Calculated properties

formula; symmetry; case; method; remark; result
Ta2WO8; Cm; +1.5% biaxial strain in the (001) plane; r2SCAN; -; "energy relative to the unstrained cell 10.04 meV/atom; mean in-plane stress, positive in tension 7.732 GPa"
ZrCuIn2; P4/mmm, tetragonal; -; PBEsol; without LO-TO splitting; top optical phonon 223 cm-1